Relaxed structures from a DFT study of these cases:
- dimethylbis(methylcyclopentadienyl)hafnium adsorbed on a full inhibitor layer of acetylacetone (enol) (bound by Hacac → C5H7O2* + ½ H2; 2.7 per nm²) on bare W(110)
- the reaction Hf(MeCp)2Me2 → C14H19Hf* + H* (by C-H scission; Hf(MeCp)2Me2 = dimethylbis(methylcyclopentadienyl)hafnium) at a full inhibitor layer of acetylacetone (enol) (bound by Hacac → C5H7O2* + ½ H2; 2.7 per nm²) on bare W(110)
- the reaction [C5H7O2]* + Hf(MeCp)2Me2 → Me* + [C5H7O2]Hf(MeCp)2Me* (Hf(MeCp)2Me2 = dimethylbis(methylcyclopentadienyl)hafnium) at a full inhibitor layer of acetylacetone (enol) (bound by Hacac → C5H7O2* + ½ H2; 2.7 per nm²) on bare W(110)
- the reaction Hf(MeCp)2Me2 → Hf(MeCp)Me2* + MeCp* (Hf(MeCp)2Me2 = dimethylbis(methylcyclopentadienyl)hafnium) at a full inhibitor layer of acetylacetone (enol) (bound by Hacac → C5H7O2* + ½ H2; 2.7 per nm²) on bare W(110)
- dimethylbis(methylcyclopentadienyl)hafnium adsorbed on a full inhibitor layer of acetylacetone (enol) (bound by Hacac → C5H7O2* + ½ H2; 2.7 per nm²), less one molecule per cell, on bare W(110)
- the reaction Hf(MeCp)2Me2 → C14H19Hf* + H* (by C-H scission; Hf(MeCp)2Me2 = dimethylbis(methylcyclopentadienyl)hafnium) at a full inhibitor layer of acetylacetone (enol) (bound by Hacac → C5H7O2* + ½ H2; 2.7 per nm²), less one molecule per cell, on bare W(110)

They can include metastable forms and reference structures, such as a clean host or a free molecule. Learned potentials proposed many of the starting structures, and made any amorphous part.

A slab (C29H41HfO6W84), relaxed in r2SCAN+rVV10 with the first 42 atoms held:
161
Lattice="12.9382 0 0 -5.9863 11.47 0 0 0 27.5" pbc="T T F"
W 3.862 0.273 6
W 11.586 0.819 6
W 6.373 1.365 6
W 1.159 1.912 6
W 8.883 2.458 6
W 3.669 3.004 6
W -1.545 3.55 6
W 6.179 4.096 6
W 0.965 4.643 6
W 8.69 5.189 6
W 3.476 5.735 6
W -1.738 6.281 6
W 5.986 6.827 6
W 0.772 7.374 6
W 8.497 7.92 6
W 3.283 8.466 6
W -1.931 9.012 6
W 5.793 9.558 6
W 0.579 10.104 6
W -4.635 10.651 6
W 3.09 11.197 6
W 0 0 8.235
W 7.724 0.546 8.235
W 2.51 1.092 8.235
W 10.235 1.639 8.235
W 5.021 2.185 8.235
W -0.193 2.731 8.235
W 7.531 3.277 8.235
W 2.317 3.823 8.235
W 10.042 4.37 8.235
W 4.828 4.916 8.235
W -0.386 5.462 8.235
W 7.338 6.008 8.235
W 2.124 6.554 8.235
W -3.09 7.101 8.235
W 4.635 7.647 8.235
W -0.579 8.193 8.235
W 7.145 8.739 8.235
W 1.931 9.285 8.235
W -3.283 9.832 8.235
W 4.441 10.378 8.235
W -0.772 10.924 8.235
W 8.667 5.2 10.437
W -1.924 8.993 10.449
W 3.103 11.194 10.446
W 3.836 0.276 10.451
W 11.598 0.829 10.453
W 6.372 1.348 10.504
W 1.158 1.902 10.514
W 8.862 2.459 10.458
W 3.666 2.996 10.456
W -1.535 3.536 10.495
W 6.17 4.065 10.465
W 0.972 4.651 10.499
W 3.484 5.731 10.481
W -1.759 6.264 10.464
W 5.993 6.822 10.463
W 0.761 7.365 10.457
W 8.505 7.933 10.499
W 3.27 8.433 10.473
W 5.777 9.553 10.455
W 0.6 10.111 10.473
W -4.642 10.634 10.53
W 4.426 10.317 12.529
W 2.569 1.119 12.639
W 7.547 3.283 12.615
W 4.835 4.916 12.649
W -0.406 5.474 12.641
W 7.323 5.985 12.578
W -0.595 8.147 12.57
W 1.886 9.29 12.628
W -0.809 10.862 12.622
W 7.855 0.52 12.726
W 10.205 1.613 12.658
W 5.004 2.089 12.749
W -0.133 2.8 12.723
W 2.367 3.825 12.701
W 9.974 4.369 12.65
W -3.13 7.106 12.681
W 4.605 7.574 12.747
W 7.032 8.716 12.706
W -3.172 9.813 12.711
W 2.051 6.585 12.752
W 6.908 11.4 12.825
O 11.988 1.516 14.133
O 7.313 1.928 14.185
O -3.538 11.217 14.248
O -0.579 4.229 14.343
O -3.552 8.483 14.31
O 1.461 10.655 14.32
C 0.074 10.671 14.646
C 5.411 0.507 14.704
C 10.697 1.672 14.731
C 5.972 1.873 14.724
C 10.232 3.047 14.707
C -1.971 4.314 14.656
C 3.774 4.735 14.679
C 2.303 5.066 14.663
C 4.533 6.046 14.675
C 8.014 8.532 14.687
C -4.882 11.199 14.715
C 3.531 7.165 14.775
C 7.435 9.873 14.792
C 2.203 6.522 15.004
H 1.553 4.387 15.093
H 4.461 0.452 15.234
H 9.279 3.135 15.223
H 1.288 7.047 15.23
H 4.159 3.917 15.273
H 5.427 6.092 15.283
H 4.77 8.873 15.254
H 0.009 8.651 15.385
H 6.556 9.877 15.432
H -1.846 6.265 15.545
H 7.864 6.524 15.456
H 3.045 9.147 15.492
H 1.146 1.658 15.646
C 3.843 8.407 15.593
H 4.69 11.199 15.6
C -0.307 9.657 15.689
C -2.216 5.265 15.794
C 7.701 7.556 15.787
H -1.39 9.637 15.821
C 0.982 0.615 15.92
C 10.362 0.746 15.851
H 6.311 3.63 15.89
H 9.279 0.729 15.983
C 6.001 2.592 16.041
H 9.654 5.342 15.995
H 6.663 7.655 16.104
H 0.001 0.529 16.382
H 5.036 2.572 16.545
H 2.978 2.711 16.539
H 1.739 0.329 16.66
H 6.731 2.112 16.706
H -1.72 4.911 16.706
H 8.345 7.743 16.657
H 3.969 8.165 16.658
H 0.163 9.893 16.653
H 10.829 1.043 16.799
Hf 2.817 5.497 17.041
H -0.182 6.484 17.159
H 5.595 5.042 17.253
C 2.564 3.307 17.358
H 1.547 2.944 17.506
H 1.698 8.372 17.45
C 4.902 5.656 17.835
C 0.65 6.447 17.846
H 5.319 6.669 17.862
C 1.641 7.449 18.005
H -0.421 3.826 18.16
H 3.124 3.049 18.268
C 0.914 5.404 18.767
H 4.93 5.284 18.865
C 2.54 7.016 19.001
C 0.04 4.232 19.062
H 3.419 7.54 19.34
H 0.599 3.432 19.548
C 2.103 5.749 19.454
H -0.766 4.535 19.736
H 2.591 5.138 20.198

A slab (C29H41HfO6W84), relaxed in r2SCAN+rVV10 with the first 42 atoms held:
161
Lattice="12.9382 0 0 -5.9863 11.47 0 0 0 27.5" pbc="T T F"
W 3.862 0.273 6
W 11.586 0.819 6
W 6.373 1.365 6
W 1.159 1.912 6
W 8.883 2.458 6
W 3.669 3.004 6
W -1.545 3.55 6
W 6.179 4.096 6
W 0.965 4.643 6
W 8.69 5.189 6
W 3.476 5.735 6
W -1.738 6.281 6
W 5.986 6.827 6
W 0.772 7.374 6
W 8.497 7.92 6
W 3.283 8.466 6
W -1.931 9.012 6
W 5.793 9.558 6
W 0.579 10.104 6
W -4.635 10.651 6
W 3.09 11.197 6
W 0 0 8.235
W 7.724 0.546 8.235
W 2.51 1.092 8.235
W 10.235 1.639 8.235
W 5.021 2.185 8.235
W -0.193 2.731 8.235
W 7.531 3.277 8.235
W 2.317 3.823 8.235
W 10.042 4.37 8.235
W 4.828 4.916 8.235
W -0.386 5.462 8.235
W 7.338 6.008 8.235
W 2.124 6.554 8.235
W -3.09 7.101 8.235
W 4.635 7.647 8.235
W -0.579 8.193 8.235
W 7.145 8.739 8.235
W 1.931 9.285 8.235
W -3.283 9.832 8.235
W 4.441 10.378 8.235
W -0.772 10.924 8.235
W 8.667 5.202 10.436
W -1.925 8.994 10.45
W 3.103 11.193 10.445
W 3.837 0.276 10.452
W 11.597 0.829 10.453
W 6.372 1.347 10.504
W 1.157 1.902 10.513
W 8.862 2.459 10.457
W 3.668 2.995 10.458
W -1.535 3.536 10.495
W 6.17 4.065 10.465
W 0.972 4.651 10.498
W 3.485 5.731 10.48
W -1.759 6.264 10.464
W 5.993 6.822 10.463
W 0.761 7.364 10.458
W 8.505 7.935 10.499
W 3.27 8.432 10.473
W 5.777 9.553 10.456
W 0.599 10.11 10.474
W -4.643 10.635 10.531
W 4.426 10.317 12.529
W 2.569 1.121 12.64
W 7.546 3.29 12.609
W 9.972 4.37 12.647
W -0.406 5.475 12.642
W 7.321 5.989 12.577
W -0.595 8.146 12.572
W 1.888 9.288 12.627
W -0.811 10.86 12.624
W 7.854 0.519 12.723
W 10.203 1.613 12.658
W -0.136 2.804 12.725
W 2.358 3.823 12.692
W 4.837 4.913 12.651
W -3.132 7.107 12.681
W 4.604 7.575 12.747
W 7.03 8.718 12.708
W -3.174 9.815 12.714
W 5.006 2.088 12.76
W 2.053 6.579 12.756
W 6.905 11.403 12.826
O 11.983 1.52 14.134
O 7.29 1.922 14.166
O -3.545 11.221 14.249
O -0.587 4.236 14.349
O -3.558 8.485 14.31
O 1.461 10.651 14.315
C 0.076 10.66 14.648
C 5.407 0.491 14.714
C 10.691 1.676 14.732
C 5.961 1.86 14.735
C 10.225 3.051 14.709
C -1.981 4.319 14.655
C 3.807 4.74 14.687
C 2.329 5.047 14.658
C 4.544 6.059 14.68
C 8.009 8.536 14.69
C -4.888 11.204 14.717
C 3.528 7.164 14.778
C 7.429 9.877 14.794
C 2.21 6.502 15.003
H 1.589 4.357 15.092
H 4.457 0.429 15.243
H 9.271 3.137 15.222
H 1.291 7.015 15.239
H 4.202 3.922 15.276
H 5.442 6.121 15.281
H 4.746 8.88 15.282
H 0.026 8.633 15.366
H 6.549 9.881 15.431
H -1.881 6.282 15.523
H 7.848 6.53 15.462
H 3.015 9.138 15.498
C 3.818 8.404 15.605
H 4.686 11.204 15.603
H 1.126 1.663 15.658
C -0.289 9.634 15.685
C -2.247 5.282 15.778
C 7.696 7.563 15.793
H -1.37 9.611 15.832
C 0.973 0.616 15.925
C 10.358 0.751 15.853
H 6.328 3.612 15.903
H 9.275 0.735 15.988
H 9.62 5.353 15.959
C 6.019 2.573 16.054
H 6.662 7.67 16.118
H -0.007 0.519 16.389
H 2.996 2.652 16.453
H 5.065 2.55 16.577
H 0.195 9.86 16.645
H 1.734 0.333 16.661
H 6.762 2.088 16.7
H -1.766 4.945 16.704
H 8.348 7.746 16.657
H 3.93 8.156 16.67
H 10.826 1.049 16.8
Hf 2.822 5.439 17.029
H -0.166 6.482 17.046
C 2.694 3.233 17.331
H 5.614 5.107 17.263
H 1.726 8.301 17.582
H 1.755 2.801 17.672
H -0.339 3.639 17.793
C 4.891 5.682 17.849
C 0.624 6.375 17.774
H 5.264 6.711 17.896
H 3.432 3.035 18.123
C 1.623 7.34 18.062
C 0.817 5.261 18.624
C -0.083 4.077 18.759
H 4.928 5.293 18.873
C 2.453 6.817 19.074
H -1.017 4.374 19.245
H 0.379 3.302 19.371
C 1.97 5.528 19.402
H 3.318 7.298 19.503
H 2.402 4.851 20.124

A slab (C29H41HfO6W84), relaxed in r2SCAN+rVV10 with the first 42 atoms held:
161
Lattice="12.9382 0 0 -5.9863 11.47 0 0 0 27.5" pbc="T T F"
W 3.862 0.273 6
W 11.586 0.819 6
W 6.373 1.365 6
W 1.159 1.912 6
W 8.883 2.458 6
W 3.669 3.004 6
W -1.545 3.55 6
W 6.179 4.096 6
W 0.965 4.643 6
W 8.69 5.189 6
W 3.476 5.735 6
W -1.738 6.281 6
W 5.986 6.827 6
W 0.772 7.374 6
W 8.497 7.92 6
W 3.283 8.466 6
W -1.931 9.012 6
W 5.793 9.558 6
W 0.579 10.104 6
W -4.635 10.651 6
W 3.09 11.197 6
W 0 0 8.235
W 7.724 0.546 8.235
W 2.51 1.092 8.235
W 10.235 1.639 8.235
W 5.021 2.185 8.235
W -0.193 2.731 8.235
W 7.531 3.277 8.235
W 2.317 3.823 8.235
W 10.042 4.37 8.235
W 4.828 4.916 8.235
W -0.386 5.462 8.235
W 7.338 6.008 8.235
W 2.124 6.554 8.235
W -3.09 7.101 8.235
W 4.635 7.647 8.235
W -0.579 8.193 8.235
W 7.145 8.739 8.235
W 1.931 9.285 8.235
W -3.283 9.832 8.235
W 4.441 10.378 8.235
W -0.772 10.924 8.235
W 3.646 2.999 10.428
W 8.665 5.196 10.449
W 3.843 0.277 10.458
W 11.586 0.825 10.456
W 6.378 1.358 10.505
W 1.142 1.873 10.489
W 8.857 2.476 10.473
W -1.539 3.538 10.505
W 6.162 4.097 10.467
W 0.96 4.635 10.457
W 3.488 5.741 10.458
W -1.757 6.26 10.461
W 5.997 6.838 10.461
W 0.776 7.382 10.478
W 8.51 7.932 10.5
W 3.268 8.458 10.492
W -1.915 9 10.45
W 5.78 9.561 10.456
W 0.596 10.124 10.495
W -4.637 10.629 10.516
W 3.084 11.18 10.476
W 4.448 10.345 12.544
W 2.547 1.076 12.623
W 2.371 3.769 12.575
W 4.851 4.93 12.579
W 7.318 5.978 12.61
W 2.116 6.452 12.626
W -0.555 8.101 12.591
W 7.861 0.54 12.74
W 10.215 1.619 12.656
W 5.008 2.165 12.673
W -0.103 2.775 12.699
W 7.528 3.275 12.677
W 9.987 4.397 12.666
W -0.353 5.437 12.664
W -3.1 7.11 12.673
W 4.616 7.649 12.719
W 7.057 8.734 12.702
W -3.132 9.815 12.703
W -0.793 10.912 12.657
W 6.94 11.407 12.826
W 1.918 9.188 12.941
H 0.519 8.578 13.992
O 12.066 1.521 14.155
O 7.545 1.999 14.316
O -0.472 4.209 14.342
O -3.498 8.488 14.306
O 1.35 10.809 14.349
O -3.47 11.22 14.268
C 2.76 7.838 14.472
C 5.414 0.837 14.607
C 6.16 2.113 14.616
C -1.859 4.33 14.648
C 10.771 1.698 14.717
C 10.315 3.079 14.685
C 8.062 8.534 14.657
C -0.032 10.935 14.702
C -4.817 11.207 14.715
C 7.474 9.883 14.765
C 2.067 6.618 14.95
C 4.141 7.649 15.008
H 0.994 6.539 15.071
H 4.481 0.898 15.164
H 9.371 3.174 15.213
H 2.776 3.622 15.196
H 4.795 8.474 15.275
H 7.958 6.53 15.432
H 6.601 9.883 15.416
H 6.462 3.96 15.647
C 2.99 5.712 15.592
H -1.675 6.265 15.569
C 4.242 6.33 15.618
H 4.694 11.222 15.562
H 1.287 1.645 15.696
C 10.414 0.779 15.83
C 5.98 2.993 15.822
C -2.067 5.271 15.803
C 7.741 7.555 15.753
H -0.126 9.099 15.784
C 1.058 0.604 15.94
C -0.45 10.132 15.894
H 9.336 0.802 15.985
H 4.922 3.163 16.015
C 2.58 4.344 16.014
H 9.809 5.37 16.027
H 5.159 5.892 15.983
H 6.685 7.612 16.015
H -1.538 10.14 15.972
H 1.507 4.307 16.21
H 2.367 10.076 16.28
H 0.062 0.565 16.374
H 8.343 7.77 16.647
H 1.777 0.25 16.689
H 6.433 2.524 16.705
H -1.555 4.896 16.699
H 10.907 1.043 16.775
H -0.016 10.535 16.816
H 3.122 3.982 16.888
H 0.05 7.486 16.929
C 2.796 9.708 17.214
Hf 2.853 7.497 17.282
H 3.744 10.222 17.376
H 0.514 5.99 17.708
C 0.701 7.07 17.703
H 2.134 10.003 18.042
H 5.864 7.444 18.123
H 4.627 5.061 18.274
C 4.924 7.246 18.617
C 4.268 5.989 18.695
H 0.351 7.456 18.666
H 2.05 4.288 19.082
C 4.141 8.184 19.324
C 3.076 6.147 19.437
H 4.359 9.232 19.443
C 2.13 5.067 19.842
C 2.997 7.515 19.805
H 1.132 5.462 20.027
H 2.184 7.964 20.357
H 2.476 4.591 20.764
